Computed values

Q: What does r2SCAN give for an O atom (bonded to 1 In, 1 Ga and 1 Zn; 3.17 Å from the defect) at an O vacancy holding two H (charge 0; as two H on metals; the missing O was bonded to 2 In and 2 Zn; nearest metals In at 1.9 Å, In at 2.2 Å, Zn at 2.3 Å, Zn at 2.3 Å and Ga at 3.4 Å) in InGaZnO4 (amorphous, low density, 5.24 g/cm³) (remark: not checked against measurements; a learned potential made the glass; with the core hole its sign may differ)?
A: The initial-state O 1s core-level shift (CLS) from the mean O binding energy in the defect-free film is -0.28 eV and the change in the atom's initial-state O 1s binding energy on introducing the defect is 0.13 eV.